| formula | symmetry | theory | result |
|---|---|---|---|
| AuPt2Zr | I-4m2, no. 119 | r²SCAN | imaginary dielectric function ε2 (interband only) at 3 eV 23; imaginary dielectric function ε2 (interband only) at 5 eV 11 |
| CrRh2Zn | Fm-3m | r²SCAN | imaginary dielectric function ε2 (interband only) at 3 eV 18; imaginary dielectric function ε2 (interband only) at 5 eV 7.1 |
| tetragonal RuNb | - | r²SCAN | imaginary dielectric function ε2 (interband only) at 0.5 eV 22; imaginary dielectric function ε2 (interband only) at 0.75 eV 22; imaginary dielectric function ε2 (interband only) at 1 eV 27; imaginary dielectric function ε2 (interband only) at 1.25 eV 24; imaginary dielectric function ε2 (interband only) at 1.5 eV 24; imaginary dielectric function ε2 (interband only) at 2 eV 26 |
| ScCoRhSn | F-43m | r²SCAN | imaginary dielectric function ε2 (interband only) at 0.5 eV 31; imaginary dielectric function ε2 (interband only) at 0.75 eV 9.0; imaginary dielectric function ε2 (interband only) at 1 eV 12; imaginary dielectric function ε2 (interband only) at 1.25 eV 19; imaginary dielectric function ε2 (interband only) at 1.5 eV 24; imaginary dielectric function ε2 (interband only) at 2 eV 14 |
| CoNbSi | P4/nmm, no. 129 | r²SCAN | imaginary dielectric function ε2 (interband only) at 0.5 eV 36; imaginary dielectric function ε2 (interband only) at 0.75 eV 40; imaginary dielectric function ε2 (interband only) at 1 eV 41; imaginary dielectric function ε2 (interband only) at 1.25 eV 38; imaginary dielectric function ε2 (interband only) at 1.5 eV 37; imaginary dielectric function ε2 (interband only) at 2 eV 22 |
| Ba3Au2Zn2 | Immm | r²SCAN | imaginary dielectric function ε2 (interband only) at 3 eV 3.6; imaginary dielectric function ε2 (interband only) at 5 eV 5.7 |
| Pt6ZnSn | P4/mmm | r²SCAN | imaginary dielectric function ε2 (interband only) at 0.5 eV 31; imaginary dielectric function ε2 (interband only) at 0.75 eV 29; imaginary dielectric function ε2 (interband only) at 1 eV 26; imaginary dielectric function ε2 (interband only) at 1.25 eV 27; imaginary dielectric function ε2 (interband only) at 1.5 eV 35; imaginary dielectric function ε2 (interband only) at 2 eV 40 |
| CuV3Ta2 | P63/mmc, no. 194 | r²SCAN | imaginary dielectric function ε2 (interband only) at 3 eV 18; imaginary dielectric function ε2 (interband only) at 5 eV 13 |
| Ti6Ge5 | Ibam, no. 72 | r²SCAN | imaginary dielectric function ε2 (interband only) at 0.5 eV 48; imaginary dielectric function ε2 (interband only) at 0.75 eV 33; imaginary dielectric function ε2 (interband only) at 1 eV 29; imaginary dielectric function ε2 (interband only) at 1.25 eV 29; imaginary dielectric function ε2 (interband only) at 1.5 eV 28; imaginary dielectric function ε2 (interband only) at 2 eV 22 |
| Ru2ZrIn | P4/mmm | r²SCAN | imaginary dielectric function ε2 (interband only) at 0.5 eV 34; imaginary dielectric function ε2 (interband only) at 0.75 eV 18; imaginary dielectric function ε2 (interband only) at 1 eV 9.7; imaginary dielectric function ε2 (interband only) at 1.25 eV 12; imaginary dielectric function ε2 (interband only) at 1.5 eV 12; imaginary dielectric function ε2 (interband only) at 2 eV 18 |
| Zn2Mg7Sr3 | R-3m, no. 166 | r²SCAN | imaginary dielectric function ε2 (interband only) at 0.5 eV 130; imaginary dielectric function ε2 (interband only) at 0.75 eV 56; imaginary dielectric function ε2 (interband only) at 1 eV 39; imaginary dielectric function ε2 (interband only) at 1.25 eV 19; imaginary dielectric function ε2 (interband only) at 1.5 eV 12; imaginary dielectric function ε2 (interband only) at 2 eV 9.2 |
| PdZnAl4 | I41/amd | r²SCAN | imaginary dielectric function ε2 (interband only) at 3 eV 22; imaginary dielectric function ε2 (interband only) at 5 eV 4.8 |
| Ga4RhNi3La2 | P-4m2, no. 115 | r²SCAN | imaginary dielectric function ε2 (interband only) at 3 eV 10; imaginary dielectric function ε2 (interband only) at 5 eV 6.5 |
| Mg6Ag2Al | Immm | r²SCAN | imaginary dielectric function ε2 (interband only) at 3 eV 4.7; imaginary dielectric function ε2 (interband only) at 5 eV 1.1 |
| BiAg2SrSb | P4/nmm, no. 129 | r2SCAN+rVV10 | imaginary dielectric function ε2 (interband only) at 0.5 eV 12; imaginary dielectric function ε2 (interband only) at 0.75 eV 25; imaginary dielectric function ε2 (interband only) at 1 eV 13; imaginary dielectric function ε2 (interband only) at 1.25 eV 7.4; imaginary dielectric function ε2 (interband only) at 1.5 eV 6.0; imaginary dielectric function ε2 (interband only) at 2 eV 13 |
| La8Ge3SbTe4 | R-3m, no. 166 | r2SCAN+rVV10 | imaginary dielectric function ε2 (interband only) at 3 eV 8.7; imaginary dielectric function ε2 (interband only) at 5 eV 9.6 |
| Cu2CoO4 | Fd-3m | r2SCAN+U | imaginary dielectric function ε2 (interband only) at 0.5 eV 0.00; imaginary dielectric function ε2 (interband only) at 0.75 eV 0.01; imaginary dielectric function ε2 (interband only) at 1 eV 0.99; imaginary dielectric function ε2 (interband only) at 1.25 eV 3.2; imaginary dielectric function ε2 (interband only) at 1.5 eV 8.9; imaginary dielectric function ε2 (interband only) at 2 eV 16 |
| TiGeSi | C2/c, no. 15 | r²SCAN | imaginary dielectric function ε2 (interband only) at 0.5 eV 24; imaginary dielectric function ε2 (interband only) at 0.75 eV 28; imaginary dielectric function ε2 (interband only) at 1 eV 28; imaginary dielectric function ε2 (interband only) at 1.25 eV 26; imaginary dielectric function ε2 (interband only) at 1.5 eV 23; imaginary dielectric function ε2 (interband only) at 2 eV 22 |
| Sc11Pd4Al9 | Cmmm | r²SCAN | imaginary dielectric function ε2 (interband only) at 3 eV 12; imaginary dielectric function ε2 (interband only) at 5 eV 8.3 |
| Ga2ZnMg8 | Immm, no. 71 | r²SCAN | imaginary dielectric function ε2 (interband only) at 3 eV 9.1; imaginary dielectric function ε2 (interband only) at 5 eV 1.3 |
| MoAlB4 | Immm | r²SCAN | imaginary dielectric function ε2 (interband only) at 0.5 eV 35; imaginary dielectric function ε2 (interband only) at 0.75 eV 21; imaginary dielectric function ε2 (interband only) at 1 eV 17; imaginary dielectric function ε2 (interband only) at 1.25 eV 14; imaginary dielectric function ε2 (interband only) at 1.5 eV 11; imaginary dielectric function ε2 (interband only) at 2 eV 9.6 |
| In2Ag4MgLa | R-3m, no. 166 | r²SCAN | imaginary dielectric function ε2 (interband only) at 0.5 eV 85; imaginary dielectric function ε2 (interband only) at 0.75 eV 57; imaginary dielectric function ε2 (interband only) at 1 eV 28; imaginary dielectric function ε2 (interband only) at 1.25 eV 29; imaginary dielectric function ε2 (interband only) at 1.5 eV 20; imaginary dielectric function ε2 (interband only) at 2 eV 13 |
| GaCuNb | P21/m, no. 11 | r²SCAN | imaginary dielectric function ε2 (interband only) at 0.5 eV 56; imaginary dielectric function ε2 (interband only) at 0.75 eV 40; imaginary dielectric function ε2 (interband only) at 1 eV 28; imaginary dielectric function ε2 (interband only) at 1.25 eV 24; imaginary dielectric function ε2 (interband only) at 1.5 eV 24; imaginary dielectric function ε2 (interband only) at 2 eV 22 |
| Al4ZrSc | F-43m, no. 216 | r²SCAN | imaginary dielectric function ε2 (interband only) at 0.5 eV 38; imaginary dielectric function ε2 (interband only) at 0.75 eV 29; imaginary dielectric function ε2 (interband only) at 1 eV 32; imaginary dielectric function ε2 (interband only) at 1.25 eV 34; imaginary dielectric function ε2 (interband only) at 1.5 eV 36; imaginary dielectric function ε2 (interband only) at 2 eV 37 |
| Bi2In5 | C2/m, no. 12 | r2SCAN+rVV10 | imaginary dielectric function ε2 (interband only) at 3 eV 10; imaginary dielectric function ε2 (interband only) at 5 eV 3.0 |
| Sr3Mg2Zn9 | Immm | r²SCAN | imaginary dielectric function ε2 (interband only) at 0.5 eV 87; imaginary dielectric function ε2 (interband only) at 0.75 eV 68; imaginary dielectric function ε2 (interband only) at 1 eV 47; imaginary dielectric function ε2 (interband only) at 1.25 eV 39; imaginary dielectric function ε2 (interband only) at 1.5 eV 30; imaginary dielectric function ε2 (interband only) at 2 eV 20 |
| SnPd2Ca2 | Immm, no. 71 | r²SCAN | imaginary dielectric function ε2 (interband only) at 3 eV 6.7; imaginary dielectric function ε2 (interband only) at 5 eV 5.3 |
| Pd2BaAs2 | I4/mmm, no. 139 | r²SCAN | imaginary dielectric function ε2 (interband only) at 3 eV 9.4; imaginary dielectric function ε2 (interband only) at 5 eV 7.5 |
| MoScGe | Pnma, no. 62 | r²SCAN | imaginary dielectric function ε2 (interband only) at 3 eV 18; imaginary dielectric function ε2 (interband only) at 5 eV 8.2 |
| Bi2GaSr | P4/nmm, no. 129 | r2SCAN+rVV10 | imaginary dielectric function ε2 (interband only) at 0.5 eV 16; imaginary dielectric function ε2 (interband only) at 0.75 eV 9.9; imaginary dielectric function ε2 (interband only) at 1 eV 9.1; imaginary dielectric function ε2 (interband only) at 1.25 eV 8.4; imaginary dielectric function ε2 (interband only) at 1.5 eV 8.1; imaginary dielectric function ε2 (interband only) at 2 eV 23 |
| Ru2V5 | C2/m, no. 12 | r²SCAN | imaginary dielectric function ε2 (interband only) at 0.5 eV 73; imaginary dielectric function ε2 (interband only) at 0.75 eV 53; imaginary dielectric function ε2 (interband only) at 1 eV 44; imaginary dielectric function ε2 (interband only) at 1.25 eV 40; imaginary dielectric function ε2 (interband only) at 1.5 eV 37; imaginary dielectric function ε2 (interband only) at 2 eV 34 |
| TlNd3 | Pm-3m, no. 221 | r²SCAN | imaginary dielectric function ε2 (interband only) at 3 eV 8.8; imaginary dielectric function ε2 (interband only) at 5 eV 8.9 |